DFT results

Ni5CuAl6 (010) surface (space group Cmmm), slab thickness = 6.1 Å by PBEsol => surface energy per unit area 1.8 J/m^2